Computed values

At the HSE06 level, monoclinic Cs₃LaNp₂Se₆ (space group C2/m) shows a calculated minimum direct band gap of 1.84 eV.
At the HSE06 level, rhombohedral CoMn₃O₈ (space group R-3m) shows a calculated minimum direct band gap of 2.70 eV.